Calculated properties

crystal	case	theory	remark	result
amorphous phosphosilicate with a 1:8 phosphorus-to-silicon atom ratio (represented by Si₃₂P₄O₇₄)	reaction P=O + NH3 → P(NH2)-OH of one molecule with one P=O bond, at one 1.45 Å bond picked for a low transition state, with the attacked P bonded to 4 O, and the double bond's O to 1 P	PBE0-D3(BJ) on r2SCAN+rVV10 geometries	the glass is a bond-switching model	calculated Eg(Γ) before the molecule arrives 7.85 eV; calculated Eg (supercell, Γ, pre-reaction complex) 7.82 eV; calculated Γ-point band gap of the cell at the transition state 6.96 eV; calculated Eg(Γ) of the product cell 7.02 eV
F occupying the oxygen site in amorphous 2:1:3 In-Ga-Zn oxide	at an O site originally bonded to Ga at 1.84 Å, Zn at 2.00 Å, Ga at 2.15 Å, In at 2.18 Å	HISS	a learned potential made the glass; not checked against measurements; one site in one model	(+/-) CTL below the CBM -0.29 eV